First-principles data

Calculations on TiMg<sub>14</sub>Li (Amm2, orthorhombic) with DFT-PBE yield a D(E) averaged from about 0.4 eV below to about 0.4 eV above E<sub>F</sub> of 0.564 states/eV per atom, an electron spin polarization in an energy window around E<sub>F</sub> of 4.24 % and a largest on-site spin moment of 0.693 Bohr magnetons. With rev-vdW-DF2, we obtain for moschelite (HgI) (I4/mmm, tetragonal) (at 1 GPa) a harmonic mean of the directional hole effective masses of 0.439 mₑ. Calculations on CrMn2Sn (Fm-3m) (on the lattice of WMn2Sn) with DFT (LDA) (remark: doubtful) yield a net spin moment of 0.0 μB per atom. Calculations on MoTe<sub>2</sub> (P2<sub>1</sub>/m, monoclinic) with PBE+D3(BJ) yield a shortest Mo–neighbor distance in the first coordination shell of 2.700 angstrom and a maximum first-shell Mo–neighbour separation r<sub>max</sub> of 2.885 angstrom.